When the Au1 Cu1 Ga2 La1(110) surface (P4/nmm, #129) (8.7 Å thick) is calculated with r²SCAN+rVV10, the work function is 4.0 eV.